Simulation summary

| formula | space group | system | theory | remark | substitutional energy [eV] |
|---|---|---|---|---|---|
| Ag2 Ge4 La3 Rh2 | Immm | Pt_{Ag}, 1 out of 6 | rVV10 | doubtful: it includes the strain energy of another functional's geometry | -1.58 |
| Cu2 Ge1 Pd6 | C2/m | Bi_{Ge}, 1 out of 4 | PET-OMat-S (machine-learned potential) | - | 0.99 |
| MoSi2-type Cr2Al | - | Ir_{Cr}, 1 out of 18 | MACE-MPA-0 (machine-learned potential) | - | -1.00 |
| Cu3VSe4 | P-43m | Ni substituting for Cu, 1 in 12 | r2SCAN | - | 0.34 |
| Pt5 Rh7 | C2/m | Au_{Rh} (next to 5 Pt and 7 Rh), 1 out of 21 | WC | doubtful: it includes the strain energy of another functional's geometry | 0.71 |
| chalcopyrite cadmium germanium phosphide | I-42d | Bi_{P}, 1 out of 16 | SCAN+rVV10 | doubtful: it includes the strain energy of another functional's geometry | 1.21 |
| As1 Ce1 Ni1 | P-6m2 | Sb_{As}, 1 out of 8 | TM | doubtful: it includes the strain energy of another functional's geometry | 0.96 |
| ε-indium sulfide | - | As_{In}, 1 out of 12 | N12 | - | 1.43 |